{"formula": "beta-Ga2O3", "sg": "C2/m", "case": "Ca on Ga's site next to Li on Ga's site, charge 0, spin 1/2, on the Ga site with 4 O at a mean 1.84 Å and the Ga site with 6 O at a mean 2.00 Å, about C1 symmetry, nucleus: O with 1 O at 1.31 Å, 1 Li at 1.92 Å and 1 Ga at 2.00 Å, 1.31 Å from the atom with the most spin", "xc": "hybrid DFT (HSE06)", "isotropic ¹⁷O hyperfine constant A_iso [MHz]": -40.9, "A_dip(¹⁷O) (A∥ = A_iso + 2A_dip) [MHz]": -76.7, "¹⁷O quadrupole coupling constant [MHz]": -14.3, "asymmetry of the EFG tensor": 0.74, "spin-up minus spin-down electron count in the atom's Voronoi cell [electrons]": 0.425, "PAW-sphere s spin population of the atom [electrons]": 0.008}
{"formula": "the reaction Al(acac)I2* → AlI2* + acac* on Al/Cu-terminated θ-CuAl2(101)", "case": "acac: acetylacetonate", "xc": "rev-vdW-DF2", "remark": "this method puts whole depositions too far uphill", "reaction energy at infinite separation of the adsorbed species [eV]": 0.10}
{"formula": "β-F3Y", "case": "substitutional Ca on the Y site (Ca_Y)", "xc": "hybrid DFT (HSE06)", "remark": "a lower state may be missing; not checked against measurements", "emission bandwidth at 300 K for electron capture by a center of charge 0 [eV]": 1.09}
{"formula": "wurtzite GaN", "sg": "P63mc", "case": "Al on Ga's site next to Mn on Ga's site, charge 0, spin 2, about Cs symmetry, nucleus: Ga with 4 N at 1.94 to 1.95 Å, 3.2 Å from the atom with the most spin, mean of 2 alike", "xc": "r²SCAN on HSE06 geometries", "remark": "the sign means little, as η is near 1", "nuclear quadrupole coupling constant (NQCC) of gallium-69 [MHz]": -3.10}
{"formula": "layer of SiO2 on top of Si3N4", "case": "Si atom (bonded to 1 O at 1.62 Å and 3 N at 1.72 to 1.79 Å; bonded to the added O; 3.1 Å into the amorphous Si3N4 from the interface) at interstitial O (charge 0; 2.4 Å into the amorphous Si3N4 from the interface) in a stack", "xc": "HSE06 ΔSCF", "remark": "atoms' shifts narrowly missed their lab check; one small model of the interface; atoms move off their sites; the frozen core made Si's shifts 12% too large in test molecules", "XPS binding-energy shift of Si 2p from the same atom's defect-free value [eV]": 0.27}
{"formula": "amorphous SiO2 with 4.1 OH per nm²", "case": "reaction O-H* + O-POCl2* → (O)2POCl* + HCl (later ligand exchange; following O-H* + POCl3 → O-POCl2* + HCl; the grafted P is bonded to one O of the surface), 1.45 nm² cell", "xc": "ωB97M-V//r²SCAN+rVV10", "remark": "r2SCAN+rVV10 missed its lab check on barriers; one patch of a glass that a learned potential made", "ΔE‡ [eV]": 2.07, "ΔE‡_rev (adsorbed products) [eV]": 2.09}
{"formula": "surface step Al(C2H5)3(ads) → Al(C2H5)2(ads) + C2H5(ads) on Al/Sc-terminated Al3Sc(111) with a preadsorbed acac coverage of 2.5 nm⁻²", "case": "2.03 nm² cell, acac: acetylacetonate", "xc": "rev-vdW-DF2", "remark": "this method missed its lab check on clean surfaces' barriers; the layer rearranges into a higher form than its reference, and a lower one may exist; any barrier to entering the layer is left out", "ETS − E(gas-phase reactant) [eV]": -0.58}
{"formula": "Zn-site-doped InGaZnO4 (R3m, Ge/(Ge + Zn) = 4 at.%, N_Ge = 4.9×10²⁰ cm⁻³)", "case": "crystal with separate Ga and Zn layers, neutral dopants in a periodic supercell, undoped r2SCAN lattice parameters, without SOC", "xc": "DFT (r2SCAN)", "remark": "not checked against measurements", "dopant scattering strength for electrons 0.80 eV from the band edge at scattering vector 0.50 Å⁻¹, as rms matrix element times cell volume [eV Å³]": 110}
{"formula": "baddeleyite-type HfO2", "case": "Zr–Si defect pair (Zr_Hf–Si_Hf), charge +1, spin 1/2, about C1 symmetry, nucleus: Zr with 7 O at 2.01 to 2.52 Å, part of the defect, 4.1 Å from the atom with the most spin", "xc": "DD-PBE0 on HSE06 geometries", "quadrupole interaction constant eQV_zz/h for zirconium-91 [MHz]": -64.5, "spin-up minus spin-down electron count in the atom's Voronoi cell [electrons]": 0.000}
{"formula": "bare AlN(10-10)", "case": "ordered monolayer of the thiol C6H5F9S (R-SH → RS* + H*, R = 1H,1H,2H,2H-perfluorohexyl, H* on a surface anion), 2.16 molecules per nm², 1 per cell", "xc": "optB88-vdW on rev-vdW-DF2 geometries", "remark": "not checked against measurements", "per-molecule reaction energy ΔEr (from the uncoated surface and gaseous reactant, ΔEr < 0 favorable) [eV]": -3.84}
{"formula": "a bilayer of H-WSeTe (Te-W-Se from the bottom) on H-WSeTe (Se-W-Te from the bottom) in AbA BcB stacking", "case": "sites lettered from the bottom, anions in capitals", "xc": "DFT (LDA)", "remark": "not checked against measurements", "vertical distance between the nearest atomic planes of adjacent layers [Å]": 3.471, "Δφ (electrostatic potential in vacuum, above minus below) [mV]": -35.8, "interlayer shear mode frequency in the rigid-layer approximation [cm-1]": 14.9, "rigid-layer breathing mode frequency [cm-1]": 22.5, "energy separation of the two uppermost valence bands at the K point [meV]": 63, "V_top − V_bottom (mean electrostatic potential at each layer's atoms) [mV]": -31.0}
{"formula": "rupture of the Si–N linkage upon HF2⁻ attack on SiF3–N(SiH3)2 (a molecular model of silicon nitride) in aqueous media", "case": "A-type (associative) path, +1 explicit H2O, 1 M etchant", "xc": "ωB97M-V/C-PCM//B3LYP-D4", "remark": "this method missed its lab check; with so few waters the separated reactants lie too high, so the etchant seems too reactive", "ΔG of the reactant complex vs. separated reactants (25 °C) [kJ mol⁻¹]": 33.7, "ΔG for forming the first intermediate, an adduct, from the separate reactants at 25 °C [kJ mol⁻¹]": -25.8, "G_rel of TS2 (Si–O forming, 2 × H transfer, 25 °C, zero at isolated reactants) [kJ mol⁻¹]": 22.0, "relative Gibbs energy of the adduct INT2 (25 °C, separated reactants as zero) [kJ mol⁻¹]": -31.5, "ΔG(separated reactants → Si-N cleavage TS3) at 25 °C [kJ mol⁻¹]": -31.4, "ΔGPC relative to isolated reactants (T = 25 °C) [kJ mol⁻¹]": -66.9}
{"formula": "bond cleavage in SiI2OCH3* to yield CH3O* and SiI2* on the Si-terminated HfSi(210) slab (bulk cell with b < c < a)", "xc": "rev-vdW-DF2", "d(O–Si) at the transition state for the bond being cleaved [Å]": 2.66, "imaginary frequency of the transition state (magnitude, rigid slab) [cm-1]": 142, "net charge on the adsorbate at the saddle point (Bader partitioning) [e]": -0.94, "ΔZPE‡ (forward) [eV]": -0.04}
{"formula": "AlN (P63mc) with P on 2.78% of the N sites (1.3×10²¹ cm⁻³)", "case": "periodic array of neutral dopants, at the undoped r2SCAN lattice, no spin-orbit coupling", "xc": "DFT (r2SCAN)", "remark": "not checked against measurements", "number of delocalized host-band carriers per dopant atom": 0.00}
{"formula": "low-density non-crystalline InGaZnO4 (mass density 5.24 g/cm³)", "case": "O atom (bonded to 2 Ga and 1 Zn; 3.17 Å from the defect) at interstitial H (charge +1; as a hydroxyl; nearest metals Ga at 2.4 Å, In at 2.6 Å, Zn at 2.7 Å, Ga at 2.9 Å and Zn at 3.4 Å)", "xc": "LAK on r²SCAN geometries", "remark": "such values missed their lab check; a learned potential made the glass", "¹⁷O quadrupole coupling constant (C_Q) [MHz]": 4.53}
{"formula": "vapor-phase conversion of Al(CH3)2Cl and GeH4 into AlH(CH3)Cl and GeH3CH3 by exchange of ligands", "xc": "PW6B95-D3(BJ)//ωB97X-D3(BJ)", "remark": "not checked against measurements", "enthalpy of activation at 298 K (singlet pathway, from separated reactants) [kJ mol⁻¹]": 110.5}
{"formula": "the reaction Ni(CH3CH(CH3)NCHCHNC(CH3)CH3)* → Ni* + CH3CH(CH3)NCHCHNC(CH3)CH3* on Al-terminated Ni2Al3(10-11)", "xc": "harmonic transition-state theory on optB88-vdW//rev-vdW-DF2", "remark": "the same calculation in rev-vdW-DF2 missed its lab check on barriers", "lg(k_fwd/s⁻¹) at 200 °C": 7.8, "lg(k_fwd/s⁻¹) at 300 °C": 8.7, "lg(k_fwd/s⁻¹) at 400 °C": 9.3, "log10 of the site-normalized backward rate constant in s⁻¹ at unit coverages, 300 °C": 4.2}
{"formula": "anatase TiO2 with 1 Mg for Ti and 2 Sb for Ti in 16 formula units", "case": "lowest arrangement found, stress-free, space group C2, the ideal anatase cell's axes a ≤ b", "xc": "DFT (PBEsol)", "remark": "the same calculation in PBEsol on the r2SCAN+rVV10 structure missed its lab check", "electronic dielectric constant along a": 6.01, "optical dielectric constant along the b axis": 6.01, "ε^∞_cc": 5.72}
{"formula": "W", "sg": "Im-3m", "case": "W-site Ta impurity at the mixed dislocation (b = 1/2⟨111⟩, character angle 71°), dislocation with b = 1/2⟨111⟩ lying along ⟨111⟩ in the (110) slip plane, defect–image distance 8.2 Å along the line", "xc": "DFT (PBEsol)", "remark": "the same calculation in r2SCAN missed its lab check", "Eb to the dislocation, positive if attractive [eV]": 0.24}
{"formula": "gas-phase reaction [GaH2(NMe2)]2 → 2 GaH2(NMe2)", "xc": "a collision-limit estimate on ωB97M(2)//PBE0-D3(BJ)", "remark": "not checked against measurements", "upper limit of log10 k∞ (k∞ in s⁻¹) at 200 °C": -1.5, "upper limit of log10 k∞ (k∞ in s⁻¹) at 300 °C": 2.2}
{"formula": "Au at an Ru site in a-Ru46W28N26", "case": "arithmetic mean over sites", "xc": "RPBE on r²SCAN geometries", "remark": "not checked against measurements; a learned potential made the glass; only 1 site gave a value; sites were chosen for an easy hop of the host's atom", "defect-pair binding energy with a neighbouring V_Ru (positive: attractive, negative: repulsive) [eV]": 0.59, "energy barrier for hopping into an adjacent Ru vacancy [eV]": 0.32}
{"formula": "(111) surface of BaF2", "case": "reaction Ba* + F* + CH3OH(g) → Ba(OCH3)* + HF(g) at a top Ba atom (originally bonded to 7 F), A = 1.48 nm² per surface cell", "xc": "HSE06-D3(BJ)//r²SCAN+rVV10", "remark": "not checked against measurements", "reaction energy of the ligand uptake step [eV]": 0.81}
{"formula": "amorphous oxide of In and Ga in the atomic ratio 3:1", "case": "In atom (bonded to 5 O; 3.87 Å from the defect) at interstitial H (charge -1; as H on metal; nearest metals Ga at 1.7 Å, In at 2.0 Å, Ga at 2.6 Å, In at 3.6 Å and Ga at 3.7 Å)", "xc": "DFT (r2SCAN)", "remark": "not checked against measurements; a learned potential made the glass; usually not the lowest form at this charge; without the cell's charged background, about 0.2 eV higher per unit of positive charge; with the core hole its sign may differ", "In 1s binding energy shift in the initial-state approximation, relative to the In mean in the pristine film [eV]": -0.02, "In 1s binding energy shift in the initial-state approximation, relative to the same atom without the defect [eV]": -0.05}
{"formula": "pre-reactive complex of WO2Cl2 and HCOOH in their gas-phase addition to form WO(HCOO)(OH)Cl2", "case": "spin multiplicity 1", "xc": "ωB97X-D3(BJ)", "distance between the H and O atoms whose bond is broken in the reaction [Å]": 1.00, "bond order (Mayer) of the H–O bond broken on going from reactants to products": 0.89, "tungsten–oxygen distance for the bond that the reaction forms [Å]": 2.40, "Mayer bond order for the tungsten–oxygen bond established in the course of the reaction": 0.24, "hydrogen–oxygen distance for the bond that the reaction forms [Å]": 1.70, "Mayer bond order for the hydrogen–oxygen bond established in the course of the reaction": 0.10}